Simulation summary

Formula  Space group  System  Method  Remark  Result
cubic Mg$_4$B$_6$O$_{13}$  I$\bar{4}$3m  -  HSE06  -  clamped-ion dielectric permittivity ε(∞) 2.66; real part of the refractive index 1.63; optical birefringence 0.000; reflectance R (hν < E$_g$) 0.057; α$_e$ 17.8 Å³ per formula unit
4H hexagonal silver  -  -  r2SCAN  -  phonon energy ħω below which 50% of the resistivity ρ(77 K) arises 12 meV
CoRh2O4  Fd-3m  -  HSE06  -  clamped-ion dielectric permittivity ε(∞) 6.15; real part of the refractive index 2.48; optical birefringence 0.000; reflectance R (hν < E$_g$) 0.181; α$_e$ 11.7 Å³ per formula unit
rhombohedral As$_2$Te$_2$Se  R$\bar{3}$m  -  r²SCAN and r²SCAN+rVV10  -  clamped-ion dielectric permittivity ε(∞) 34.0; ε$_{ion}$ 185; real part of the refractive index 5.83; optical birefringence 2.070; reflectance R (hν < E$_g$) 0.500; α$_e$ 29.2 Å³ per formula unit
Ag2TeS  Cmc21  -  HSE06 + spin-orbit coupling  -  ratio of electrical conductivity to relaxation time at 300 K without doping 7.1 ×10¹⁸ per Ω m s; ratio of electrical conductivity to relaxation time at 600 K without doping 9.4 ×10¹⁸ per Ω m s; ratio of electrical conductivity to relaxation time at 900 K without doping 13 ×10¹⁸ per Ω m s
monoclinic Ba$_2$ZnSi$_2$O$_7$  C2/c  electrons as charge carriers  HSE06 + spin-orbit coupling  -  Seebeck coefficient at 600 K and a carrier concentration of 1e+18 cm⁻³ -473 μV K⁻¹; Seebeck coefficient at 600 K and a carrier concentration of 1e+19 cm⁻³ -278 μV K⁻¹; Seebeck coefficient at 600 K and a carrier concentration of 1e+20 cm⁻³ -110 μV K⁻¹
B8O  Cm  electrons  r²SCAN + spin-orbit coupling  -  (S²σ/τ)_max at T = 300 K 11 ×10¹⁰ W/(m K² s); (S²σ/τ)_max at T = 600 K 25 ×10¹⁰ W/(m K² s); (S²σ/τ)_max at T = 900 K 35 ×10¹⁰ W/(m K² s)
rhombohedral RbNdO$_2$  R$\bar{3}$m  at 600 K  r2SCAN  -  lattice thermal conductivity κ$_L$ in the a direction 3.2 W/(m·K); lattice thermal conductivity along the b axis 3.2 W/(m·K); κ$_L$,c 1.4 W/(m·K)
Cu2SiSe2S  Cmc21  electrons  r²SCAN + spin-orbit coupling  The undoped crystal's own electrons and holes change the coefficient by 10 μV/K or more up to 10¹⁸ per cm³ at 900 K, and the second set's often at heavier doping and lower temperature too. Those values hang on the gap, and on giving electrons and holes the same relaxation time. r2SCAN usually makes a gap too narrow. HSE06 gives these bands a gap of 1.87 eV  Seebeck coefficient at 900 K and a carrier concentration of 1e+18 cm⁻³ -654 μV K⁻¹; Seebeck coefficient at 900 K and a carrier concentration of 1e+19 cm⁻³ -487 μV K⁻¹; Seebeck coefficient at 900 K and a carrier concentration of 1e+20 cm⁻³ -295 μV K⁻¹; Seebeck coefficient at 900 K and a carrier concentration of 1e+21 cm⁻³ -122 μV K⁻¹
rhombohedral Hf$_5$Ga$_2$C$_3$  R$\bar{3}$m  2p core orbital of gallium, reference: gallium, in space group 64  r2SCAN  -  Fermi-referenced E$_B$ 1115.69 eV; ΔBE -0.71 eV; core-level shift excluding final-state screening -0.75 eV; relaxation contribution to the binding energy shift 0.04 eV
tetragonal Ga$_4$GeSb$_2$Se  I$\bar{4}$2m  -  r²SCAN+rVV10  -  specific heat c$_v$ at 298 K 0.280 J/(g K)
Nb3Ni2Si  Fd-3m  Nb 3d core level, reference: niobium, in space group 229  r2SCAN  -  Fermi-referenced E$_B$ 202.94 eV; ΔBE 0.64 eV; core-level shift excluding final-state screening 0.69 eV; relaxation contribution to the binding energy shift -0.04 eV
trigonal Na$_2$CdTeS  P3m1  -  r²SCAN+rVV10  -  average on-site force constant of Na 38 N/m; average on-site force constant of Cd 78 N/m; average on-site force constant of Te 78 N/m; average on-site force constant of S 86 N/m
hexagonal Zr$_6$CoAl$_2$  P$\bar{6}$2m  -  r2SCAN  has imaginary modes  largest imaginary phonon frequency -41 cm-1; highest phonon frequency ω$_{max}$ 309 cm-1
rhombohedral ZnAlSbTe  R3m  at 600 K  r²SCAN+rVV10  -  lattice thermal conductivity κ$_L$ of an individual 100 nm crystallite along the a axis 4.2 W/(m·K); phonon thermal conductivity in the b direction inside one 100 nm grain 4.2 W/(m·K); phonon thermal conductivity in the c direction inside one 100 nm grain 3.3 W/(m·K)
MgInGaSe4  I-4  at 600 K  r²SCAN+rVV10  -  lattice thermal conductivity κ$_L$ in the a direction 2.0 W/(m·K); lattice thermal conductivity along the b axis 2.0 W/(m·K); κ$_L$,c 3.0 W/(m·K)